Crystal & Symmetry & Theory & Result \\
\hline
Sr4PbCeO8 & No. 10 & DFT (r2SCAN) & ⟨V$_{Bader}$⟩(Sr) 16.9 Å^3; ⟨V$_{Bader}$⟩(Pb) 15.1 Å^3; ⟨V$_{Bader}$⟩(Ce) 16.0 Å^3; ⟨V$_{Bader}$⟩(O) 15.7 Å^3 \\
Sc$_{2}$HfRh & Cmcm, #63 & DFT (r2SCAN) & ⟨V$_{Bader}$⟩(Sc) 13.0 Å^3; ⟨V$_{Bader}$⟩(Hf) 27.1 Å^3; ⟨V$_{Bader}$⟩(Rh) 30.0 Å^3 \\
Y$_{2}$Ir$_{7}$ & R$\bar{3}$m, #166 & DFT (r2SCAN) & ⟨V$_{Bader}$⟩(Y) 14.1 Å^3; ⟨V$_{Bader}$⟩(Ir) 18.4 Å^3 \\
GaAs$_{3}$O$_{9}$ & Cc, #9 & DFT (r2SCAN) & ⟨V$_{Bader}$⟩(Ga) 6.9 Å^3; ⟨V$_{Bader}$⟩(As) 8.0 Å^3; ⟨V$_{Bader}$⟩(O) 15.7 Å^3 \\
Ba(NH2)2 & I41/amd & DFT (r2SCAN) & ⟨V$_{Bader}$⟩(Ba) 27.5 Å^3; ⟨V$_{Bader}$⟩(N) 21.4 Å^3; ⟨V$_{Bader}$⟩(H) 6.5 Å^3 \\
LiCl2 & P-1 & r2SCAN+rVV10 & ⟨V$_{Bader}$⟩(Li) 3.6 Å^3; ⟨V$_{Bader}$⟩(Cl) 29.3 Å^3 \\
Ca$_{5}$Cu$_{2}$Au & I4/mcm, #140 & DFT (r2SCAN) & ⟨V$_{Bader}$⟩(Ca) 17.2 Å^3; ⟨V$_{Bader}$⟩(Cu) 35.3 Å^3; ⟨V$_{Bader}$⟩(Au) 56.9 Å^3 \\
Hf$_{5}$Rh$_{4}$Cu & P4/mmm, #123 & DFT (r2SCAN) & ⟨V$_{Bader}$⟩(Hf) 13.7 Å^3; ⟨V$_{Bader}$⟩(Rh) 21.2 Å^3; ⟨V$_{Bader}$⟩(Cu) 17.9 Å^3 \\
Sc$_{3}$Au$_{4}$Ga$_{4}$ & Immm, #71 & DFT (r2SCAN) & ⟨V$_{Bader}$⟩(Sc) 11.5 Å^3; ⟨V$_{Bader}$⟩(Au) 23.7 Å^3; ⟨V$_{Bader}$⟩(Ga) 17.5 Å^3 \\
ordered Ta$_{0.5}$Nb$_{0.5}$Au & Pmma, #51 & DFT (r2SCAN) & ⟨V$_{Bader}$⟩(Ta) 16.9 Å^3; ⟨V$_{Bader}$⟩(Nb) 15.7 Å^3; ⟨V$_{Bader}$⟩(Au) 19.0 Å^3 \\
Y6RhGa2 & P-62m & DFT (r2SCAN) & ⟨V$_{Bader}$⟩(Y) 19.2 Å^3; ⟨V$_{Bader}$⟩(Rh) 41.3 Å^3; ⟨V$_{Bader}$⟩(Ga) 37.4 Å^3 \\
ScNbAs$_{2}$ & R3m, #160 & DFT (r2SCAN) & ⟨V$_{Bader}$⟩(Sc) 10.8 Å^3; ⟨V$_{Bader}$⟩(Nb) 15.5 Å^3; ⟨V$_{Bader}$⟩(As) 24.9 Å^3 \\
TbSb2 & Cmce & r2SCAN+rVV10 & ⟨V$_{Bader}$⟩(Tb) 18.4 Å^3; ⟨V$_{Bader}$⟩(Sb) 32.0 Å^3 \\
VCrCoIr & Pmmm & DFT (r2SCAN) & ⟨V$_{Bader}$⟩(V) 9.4 Å^3; ⟨V$_{Bader}$⟩(Cr) 10.2 Å^3; ⟨V$_{Bader}$⟩(Co) 12.5 Å^3; ⟨V$_{Bader}$⟩(Ir) 19.5 Å^3 \\
C8H8CuN4NaO2Se4 & P21/c & r2SCAN+rVV10 & ⟨V$_{Bader}$⟩(Se) 28.5 Å^3 \\
CaLaPd$_{4}$Si$_{4}$ & P4/mmm, #123 & DFT (r2SCAN) & ⟨V$_{Bader}$⟩(Ca) 13.2 Å^3; ⟨V$_{Bader}$⟩(La) 20.5 Å^3; ⟨V$_{Bader}$⟩(Pd) 19.7 Å^3; ⟨V$_{Bader}$⟩(Si) 16.5 Å^3 \\
CaSnN2 & No. 122 & DFT (r2SCAN) & ⟨V$_{Bader}$⟩(Ca) 13.1 Å^3; ⟨V$_{Bader}$⟩(Sn) 14.5 Å^3; ⟨V$_{Bader}$⟩(N) 17.7 Å^3 \\
Pb$_{4}$MnSb$_{6}$S$_{14}$ & P2$_{1}$/c, #14 & DFT (r2SCAN) & ⟨V$_{Bader}$⟩(Pb) 24.5 Å^3; ⟨V$_{Bader}$⟩(Mn) 12.0 Å^3; ⟨V$_{Bader}$⟩(Sb) 23.1 Å^3; ⟨V$_{Bader}$⟩(S) 27.4 Å^3 \\
Pd$_{6}$Au$_{3}$Te & P2$_{1}$/m, #11 & DFT (r2SCAN) & ⟨V$_{Bader}$⟩(Pd) 15.5 Å^3; ⟨V$_{Bader}$⟩(Au) 17.7 Å^3; ⟨V$_{Bader}$⟩(Te) 18.9 Å^3 \\
AgZn(SO$_{4}$)$_{2}$ & C2/m, #12 & DFT (r2SCAN) & ⟨V$_{Bader}$⟩(Ag) 15.7 Å^3; ⟨V$_{Bader}$⟩(Zn) 8.6 Å^3; ⟨V$_{Bader}$⟩(S) 3.5 Å^3; ⟨V$_{Bader}$⟩(O) 14.3 Å^3 \\
Mg$_{2}$GaSn$_{2}$ & Cmc2$_{1}$, #36 & DFT (r2SCAN) & ⟨V$_{Bader}$⟩(Mg) 8.1 Å^3; ⟨V$_{Bader}$⟩(Ga) 26.4 Å^3; ⟨V$_{Bader}$⟩(Sn) 36.0 Å^3 \\
Zn$_{2}$GaF$_{8}$ & P$\bar{1}$, #2 & r2SCAN+rVV10 & ⟨V$_{Bader}$⟩(Zn) 8.0 Å^3; ⟨V$_{Bader}$⟩(Ga) 6.7 Å^3; ⟨V$_{Bader}$⟩(F) 13.2 Å^3 \\
BaLaPt$_{4}$Ge$_{4}$ & Pm, #6 & DFT (r2SCAN) & ⟨V$_{Bader}$⟩(Ba) 23.4 Å^3; ⟨V$_{Bader}$⟩(La) 21.0 Å^3; ⟨V$_{Bader}$⟩(Pt) 23.3 Å^3; ⟨V$_{Bader}$⟩(Ge) 16.2 Å^3 \\
LaIrAs$_{2}$ & Cmcm, #63 & DFT (r2SCAN) & ⟨V$_{Bader}$⟩(La) 21.8 Å^3; ⟨V$_{Bader}$⟩(Ir) 20.9 Å^3; ⟨V$_{Bader}$⟩(As) 20.6 Å^3 \\